DFT results

Calculations on VPd5As in No. 123 with HSE06 (remark: doubtful: the cell isn't fully relaxed) yield an electronic DOS in a window of about ±0.4 eV centered on the Fermi energy of 0.273 states/eV per atom, a spin polarization around the Fermi energy of 40.54 % and a maximum site-projected spin moment of 2.203 μB. With r2SCAN+rVV10, we obtain for substitutional Ge on the B site (Ge_B) in Ca3BPO3 in No. 194 (1 in 6) a net spin magnetic moment per cell of 1 μB and a maximum site-projected spin moment of 0.118 μB. Calculations on the (100) surface of Cd3Hg2S4Se in I-4m2 (6.3 Å film) with HSE06 yield an E_vac − E_CBM of 4.09 eV. With SevenNet-0 (machine-learned potential), we obtain for the (11-20) surface plane of BaNbRhO6 in No. 149 (5.3 Å film) a surface energy σ of 0.48 J m-2. With SevenNet-0 (machine-learned potential), we obtain for SrY2F8 in C2 (remark: without LO-TO splitting) a maximum zone-center phonon frequency (no LO-TO splitting) of 448 1/cm. With r2SCAN+SOC, we obtain for the (100) surface plane of LaAu2Ag2 in No. 139 (4.0 Å film) a WF of 4.02 eV. With LDA, we obtain for a neutral Mg vacancy in MgPb2Se3 in P-3m1 (48-atom cell, from the pure elements) (remark: doubtful: it includes the strain energy of another functional's geometry) a formation energy of 3.64 eV. Calculations on ordered Si0.5Sn0.5 in No. 53 with r2SCAN yield a mean atomic volume of 26.6 Å3/atom. Calculations on Zr3AlC in No. 63 with HSE06 yield an electronic DOS in a window of about ±0.4 eV centered on the Fermi energy of 0.499 states/eV per atom. With HSE06, we obtain for a (010)-oriented film of Zr3Pt3ZnAl2 (about 12 Å thick ({10-10} on the underlying hexagonal axes), with Cu for the outermost Pt) a calculated electronic band gap of 0.00 eV. With HSE06, we obtain for GaPb11S2Te10 in No. 1 a calculated widest band gap in the vicinity of the Fermi level of 0.312 eV and a calculated ε(lowest unoccupied) − ε(highest occupied) of 0.000 eV. Calculations on substitutional Zn on the Ga site (Zn_Ga) in Ir7Ga in No. 225 (1 in 4) with LDA yield an electronic DOS in a window of about ±0.4 eV centered on the Fermi energy of 0.801 states/eV per atom. Calculations on Y4P4Te3Se in No. 8 with PET-MAD-S 1.6 (machine-learned potential) yield a transverse elastic wave velocity in the polycrystal of 2.527 km/s and a Debye temperature Θ_D from the average sound velocity of 290.0 K. Calculations on the (100) surface plane of KLiS in No. 129 (17.1 Å film) with LDA yield an E_vac − E_VBM of 4.24 eV. Calculations on substitutional Hg on the Cd site (Hg_Cd) (site 3 of 5) in Cd5ZnS5Te in No. 156 (1 in 20) with SCAN0 yield a calculated widest band gap in the vicinity of the Fermi level of 1.379 eV and a calculated ε(lowest unoccupied) − ε(highest occupied) of 1.379 eV. With HSE06, we obtain for Ti substituting for Rh in CuRhSnSe4 in Imma (1 in 4) a calculated ε(lowest unoccupied) − ε(highest occupied) of 0.490 eV, a net spin magnetic moment per cell of 0.997 μB and a maximum site-projected spin moment of 0.869 μB. With r2SCAN, we obtain for substitutional Co on the Pd site (Co_Pd) (site 1 of 4) in YNb2Pd9 in No. 139 (1 in 18) an a of 3.962 angstrom, a c-axis length of 24.27 angstrom, a mean dopant–neighbour distance over the 12 closest atoms of 2.887 angstrom and a relative change in volume per atom of -0.663 %. With HSE06, we obtain for substitutional Si on the Ge site (Si_Ge) in ZrCuGeAs in No. 129 (12.5% Si) an electronic DOS in a window of about ±0.4 eV centered on the Fermi energy of 0.122 states/eV per atom. With r2SCAN+D3(BJ)-ATM, we obtain for the (110) surface of Sn2OFBr in Cmme (5.1 Å film) an E_vac − E_VBM of 5.42 eV. With PBEsol, we obtain for the (001) surface plane of BaCuBSe3 in No. 12 (21.2 Å film) an E_vac − E_CBM of 3.72 eV. Calculations on the (110) surface of MgZrNi2Bi2 in I-42d (10.9 Å film) with r2SCAN+rVV10 yield an E_vac − E_CBM of 4.01 eV. With PBEsol+DMFT, we obtain for the (10-10) surface plane of FeCo4Pt in No. 191 (10.4 Å film) a max. long-lived d moment (PM state) of 2.408 μB and a maximum instantaneous local moment of a d shell of 2.698 μB. With r2SCAN, we obtain for the (010) surface plane of SrSb2 in No. 11 (10.8 Å film) a calculated electronic band gap of 0.00 eV. With PBEsol, we obtain for Ca substituting for Cu in Cu2Al3 in P-3m1 (1 in 12) an electronic DOS in a window of about ±0.4 eV centered on the Fermi energy of 0.298 states/eV per atom.